Simulation summary

| Compound | Space group | Case | Method | Result |
|---|---|---|---|---|
| TiTa6W5 | Immm | neutral Ti-on-Ta antisite (next to 1 Ti and 7 W), 24-atom cell | r²SCAN | avg. 1NN radial relaxation around the defect (+ outward, − inward) -0.001 Å; maximum change in position of a host atom 0.019 Å |
| Sn2ZnO3 | Pmmn | sheet, 2 layers | r2SCAN+D3(BJ) | cleavage energy Ecl 0.4 J/m² |